PBEsol ΔSCF on r2SCAN geometries run on α-quartz SiO2 (P3_221), B-on-Si substitution (B_Si), charge -1, atom: Si with 4 O at 1.58 to 1.64 Å, 2.9 Å from the defect (remark: such values missed their lab check; the frozen core may make Si's shifts 10 to 20% too large) finished: change in silicon 2p binding energy from its perfect-crystal value = -1.19 eV
HSE06 on r2SCAN+rVV10 geometries run on a free-standing (001) film of 3 cation layers cut from tetragonal (P42/nmc) HfO2, indexed on a 3.6 × 3.6 × 5.2 Å cell, bare, held to its symmetry (remark: not checked against measurements) finished: parent-crystal ΔE vs. bulk monoclinic (P21/c) = 154.7 meV per cation
PBE0-D3(BJ)//ωB97X-D3(BJ) run on gas-phase dissociative ionization e⁻ + MoCp2(OMe) → MoCp(OMe)⁺ + Cp + 2 e⁻ (remark: not checked against measurements) finished: minimum energy thermochemically required for the reaction at 0 K = 8.99 eV
PBEsol on HSE06 geometries run on beta-Si3N4 (P6_3/m), complex of a C-on-N substitution and the O interstitial (C_N–O_i), charge +2, spin 1/2, on the N site with 3 Si at a mean 1.73 Å, about C1 symmetry, nucleus: Si with 3 N at 1.67 to 1.70 Å and 1 O at 1.78 Å, 2.62 Å from the atom with the most spin finished: spin-up minus spin-down electron count in the atom's Voronoi cell = 0.012 electrons
rev-vdW-DF2 run on CH3CH2CH2* → CH3CH2CH* + H* on Ru(10-15) finished: C-H bond length in the transition state (breaking bond) = 1.62 Å, absolute value of the transition-state imaginary frequency, frozen slab = 822 cm-1, net Bader charge on the adsorbate in the activated complex = -0.31 e, zero-point energy contribution to the forward activation barrier = -0.09 eV
ωB97M-V//r2SCAN+rVV10 run on half-OH, half-H terminated Si(100)-(2×1) surface (one of each per dimer, every OH on the same side of the row), etch step (*Si)2(*SiH)Si(OH) + HF(g) → (*Si)(*SiH)SiF(OH) + *SiH (HF breaking the Si-Si back bond), 1.18 nm² slab cell (remark: not checked against measurements) finished: adsorption energy before reaction (negative if bound) = -0.67 eV, reaction energy with the separated reactants as the zero of energy = -0.93 eV, ΔE_rxn (separated reactants → product, most favourable site found) = -1.01 eV
r2SCAN on HSE06 geometries run on InGaZnO4 (P2/m), Zn on In's site, Ga and Zn ordered in rows, charge +1, spin 1, on the In site with 6 O at a mean 2.19 Å, about Cs symmetry, nucleus: In with 6 O at 2.16 to 2.23 Å, 3.86 Å from the atom with the most spin, mean of 2 alike (remark: the isotropic part lacks core polarization) finished: A_iso(¹¹⁵In) = -20.7 MHz, ¹¹⁵In dipolar hyperfine coupling T (A∥ = A_iso + 2T) = -0.36 MHz
r2SCAN run on a-In–Ga–Zn–O with cation ratio In:Ga:Zn = 1:1:4, Zn atom (bonded to 4 O; 2.74 Å from the defect) at interstitial H (charge -1; as a hydroxyl; nearest metals Ga at 2.5 Å, Zn at 2.6 Å, Zn at 2.6 Å, In at 2.6 Å and Zn at 2.7 Å) (remark: not checked against measurements; a learned potential made the glass; it may ionize in a larger cell; metals trap two of the electrons, and in HSE06 such forms are almost never as stable as charge +1; without the cell's charged background, about 0.2 eV higher per unit of positive charge; with the core hole its sign may differ) finished: initial-state Zn 1s core-level shift (CLS) from the mean Zn binding energy in the defect-free film = -0.14 eV, Zn 1s binding energy shift in the initial-state approximation, relative to the same atom without the defect = 0.13 eV
r2SCAN-D4//ωB97X-D3(BJ) run on ligand redistribution MoO2F2(g) + AlH(CH3)2(g) → MoH(O)2F(g) + Al(CH3)2F(g) (remark: not checked against measurements) finished: TS enthalpy at 298 K relative to separated reactants (singlet pathway, step 2 of 2) = -108.8 kJ mol⁻¹
ωB97M-V/SMD//B3LYP-D4 with no outer waters run on binding of C6H4O2²⁻ to [In(C6H4O2)(H2O)4]⁺ in water to give [In(C6H4O2)2(H2O)2]⁻ and 2 H2O, ligand, in any protonation state: catecholate (remark: this method missed its lab check; the method's mean absolute error on like measurements is 8.1 log units) finished: log stability constant (log₁₀ K) at 25 °C = 30.0, standard Gibbs energy of reaction (ΔrG°) at 25 °C = -171.3 kJ mol⁻¹
rev-vdW-DF2 run on *Ni(CH2CHCH2) → *Ni(CH2CHCH) + *H on NiSi2(111) (Si-terminated) (remark: the barrier may be too low, as DFT didn't follow the whole path) finished: C-H bond length in the transition state (breaking bond) = 1.57 Å, absolute value of the transition-state imaginary frequency, frozen slab = 883 cm-1, net Bader charge on the adsorbate in the activated complex = -0.61 e, zero-point energy contribution to the forward activation barrier = -0.15 eV
HSE06 on r2SCAN+rVV10 geometries run on monoclinic (P21/c) ZrO2 with Sc on 6.25% of the cation sites and compensating vacancies on 1.56% of the O sites, clamped to the polar phase's (111) plane at +2% biaxial strain, in its own lowest orientation, one quasi-random Zr30Sc2O63 cell (remark: not checked against measurements) finished: calculated band gap Eg (counting any defect levels) = 5.00 eV
DD-RSH-CAM run on ZnSe, Sn-on-Zn substitution (Sn_Zn) (remark: a charge may not be stable) finished: zero-phonon line (ZPL) for hole capture at q = +1 = 1.61 eV, lattice relaxation energy for hole capture by the +1 charge state = 0.52 eV, average phonon energy ⟨ħω⟩ for hole trapping at a defect of charge +1 = 23 meV, lower bound to the Huang-Rhys S factor for hole capture at a centre in charge state +1 = 22.7, classical activation barrier to radiationless hole capture at a centre of charge +1 = 0.57 eV, peak photon energy emitted if hole capture by the +1 charge state is radiative = 1.09 eV
HSE06 (partly with r2SCAN force constants) + T-matrix and Boltzmann transport run on GaN, Li-on-Ga substitution (Li_Ga), charge state -2, free-carrier scattering neglected, defect concentration 1 × 10²⁰ cm⁻³, directionally averaged (remark: the same calculation in r2SCAN missed its lab check on dopants that give free carriers; the defect's scattering is probably a little low) finished: lattice thermal conductivity κL at 200 K = 204 W m⁻¹ K⁻¹, lattice thermal conductivity κL at 400 K = 103 W m⁻¹ K⁻¹, lattice thermal conductivity κL at 600 K = 71.3 W m⁻¹ K⁻¹
rev-vdW-DF2 run on elementary step SiCl3OH* + * → SiCl3* + OH* on tetragonal MoSi2(112) with Si termination (remark: this method missed its lab check) finished: transition-state energy relative to the adsorbed reactant = 0.79 eV, saddle-point energy with respect to the gaseous reactant = 0.25 eV
HSE06 run on interstitial hydrogen near the interface between Si3N4 and Si(001), 2.1 Å on the Si side of interface 1, coordinated by 1 Si at charge +1 and by 1 Si at charge -1 (remark: one site in one model) finished: total spin moment in charge state 0 = 1 μB, shortest bond distance from the H atom, to a neighbouring Si, charge state 0 = 1.53 Å, IAO charge on the hydrogen atom (q = 0) = -0.08 e, largest Hirshfeld atomic magnetic moment, on Si, in charge state 0 = 0.43 μB
r2SCAN run on Cu (Fm-3m), Zr_Cu + H_i defect complex, cell with 108 lattice sites, defect–defect distance 4.07 Å, 1 bridging host atom, H 6-fold coordinated to Cu finished: closest H-Cu contact = 1.79 Å
optB88-vdW//rev-vdW-DF2 run on dissociation of adsorbed Si2H6 into 2 adsorbed SiH3 on Ru/Si-terminated CsCl-type RuSi(110) (remark: the same calculation in rev-vdW-DF2 missed its lab check; an adsorbate has partly split; it probably has a faster way to split) finished: transition-state energy relative to the adsorbed reactant = 0.85 eV
r2SCAN+rVV10 run on cubic zinc-blende GaN with 16.7% of the cations substituted by La, zero stress, one Ga40La8N48 special quasirandom structure (SQS) finished: cell volume divided by the number of cation sites = 25.29 Å^3
r2SCAN run on amorphous In2O3, O atom (bonded to 4 In; 3.13 Å from the defect) at interstitial H (charge +1; as a hydroxyl; nearest metals In at 2.5 Å, In at 2.5 Å, In at 2.7 Å, In at 2.8 Å and In at 2.9 Å) (remark: not checked against measurements; a learned potential made the glass; without the cell's charged background, about 0.2 eV higher per unit of positive charge; with the core hole its sign may differ) finished: initial-state O 1s core-level shift (CLS) from the mean O binding energy in the defect-free film = 0.09 eV, O 1s binding energy shift in the initial-state approximation, relative to the same atom without the defect = 0.09 eV
ωB97M-V//ωB97X-D3(BJ) run on gas-phase dissociative ionization e⁻ + Sn(nBu)Cl2 → SnCl2 + nBu⁺ (rearranged) + 2 e⁻ (remark: not checked against measurements) finished: minimum energy thermochemically required for the reaction at 0 K = 7.86 eV
HSE06 run on C on P's site in free-standing monolayer phosphorene (remark: depends on the cell's size; such values missed their lab check) finished: (0/1+) donor level above the valence band = -0.23 eV, (0/1+) donor level below the conduction band = 1.83 eV, vacuum-referenced (+1/0) charge transition level = -5.69 eV
ωB97M-V/SMD//B3LYP-D4 with 12 explicit outer waters plus a DLPNO-CCSD(T) correction found without them run on aqueous half-reaction [SnCl2(H2O)4]²⁺ + 2 e⁻ ⇌ [SnCl2(H2O)2] + 2 H2O (remark: the method's mean absolute error on like measurements is 0.09 V) finished: standard half-cell reduction potential versus SHE = 0.06 V
optB88-vdW//rev-vdW-DF2 run on CH3CH2CH2* → CH3CH2CH* + H* on Rh(111) (remark: not checked against measurements) finished: ΔE_rxn (species adsorbed separately) = -0.31 eV
HSE06 run on 4H-SiC (P63mc), interstitial O, net spin 1 μB at charge +1 and 0 μB at charge 0, in a metastable form at charge 0 (remark: other motions may carry the capture; the carrier changes its orbital on the way; from an extrapolated curve; such barriers missed their lab check, and real ones can be far lower) finished: electron capture barrier from Marcus theory (initial charge state +1) = 0.31 eV
r2SCAN+rVV10 run on SiMeCl3 adsorbed on bare cubic TaN(100), distorted, coverage 0.65 per nm², reacted: split into SiCH3Cl2 (on Ta) and Cl (on Ta), 1 Si-Cl bond opened (remark: this method missed its lab check; the thin slab distorts; the surface is metastable, as it has a lower form; other products may be lower) finished: reactive adsorption energy from the gas (negative if exothermic) = -3.62 eV
a collision-limit estimate on PBE0-D3(BJ) run on gas-phase reaction AlCl2(OMe) → AlCl2 + OMe (remark: not checked against measurements) finished: upper-bound log10 k(p→∞) at 200 °C, with k in s⁻¹ = -30.0, upper-bound log10 k(p→∞) at 300 °C, with k in s⁻¹ = -21.6, upper-bound log10 k(p→∞) at 400 °C, with k in s⁻¹ = -15.6
r2SCAN-D4//ωB97X-D3(BJ) run on gas-phase dissociative electron attachment e⁻ + hmds → (CH3)2SiNSi(CH3)3 + CH3⁻, parent molecule: bis(trimethylsilyl)aminyl radical (remark: not checked against measurements) finished: minimum energy thermochemically required for the reaction at 0 K = 1.71 eV